Calculated properties

WCdMg2Te6 in Fm-3m, cubic by LDA (remark: doubtful: it includes the strain energy of another functional's geometry) → energy relative to the Imm2 phase 444.6 meV/atom
GaSn in Pm-3m by SevenNet-0 (machine-learned potential) → energy relative to the Imm2 phase 7.60 meV/atom
SnSi2 in P6/mmm, hexagonal by SCAN (remark: doubtful: it includes the strain energy of another functional's geometry) → energy relative to the Imm2 phase 449.9 meV/atom
4H-SiC in P6_3mc, hexagonal, started as P63mc (form 2) by LDA → energy relative to the Imm2 phase -663.3 meV/atom
ordered Ca0.5Sr0.5SnSe3 in Fm-3m, cubic by vdW-DF (remark: doubtful: it includes the strain energy of another functional's geometry) → energy relative to the Imm2 phase 272.0 meV/atom
ordered Si0.5Ge0.5 in P6_3/mmc, hexagonal by PBEsol (remark: doubtful: it includes the strain energy of another functional's geometry) → energy relative to the Imm2 phase 262.7 meV/atom
ordered PbHf0.5Ti0.5O3 in R3m, rhombohedral by WC (remark: doubtful: it includes the strain energy of another functional's geometry) → energy relative to the Imm2 phase -0.24 meV/atom
Zr2LaNaO6 in I-42m, tetragonal by LAK (remark: doubtful: it includes the strain energy of another functional's geometry) → energy relative to the Imm2 phase 18.81 meV/atom
ilmenite-type ZnSiO3 by PBEsol → energy relative to the Imm2 phase -78.44 meV/atom
ordered Ba0.5Ca0.5ZrO3 in Cmmm, orthorhombic by MACE-MPA-0 (machine-learned potential) → energy relative to the Imm2 phase 39.76 meV/atom
SnC in P-6m2, hexagonal by r²SCAN (remark: doubtful: it includes the strain energy of another functional's geometry) → energy relative to the Imm2 phase 590.4 meV/atom